| compound | symmetry | functional | formation energy [eV/atom] |
|---|---|---|---|
| AuBiOSe | R3m | PBE | -0.26 |
| HgInAlTe$_{4}$ | I$\bar{4}$ | PBEsol | -0.30 |
| NaScF$_{4}$ | R$\bar{3}$m | SCAN | -3.85 |
| B$_{8}$N$_{7}$P | Cm | PET-MAD-S 1.6 (machine-learned potential) | -1.01 |